Crystal & Theory & Remark & ΔE_r (each adsorbed species calculated separately) [eV] \\
\hline
elementary step BHOC(CF3)(CHC(CF3)(O))* → BOC(CF3)(CHC(CF3)(O))* + H* over the Ir(100) slab & RPBE//rev-vdW-DF2 & not checked against measurements & -0.86 \\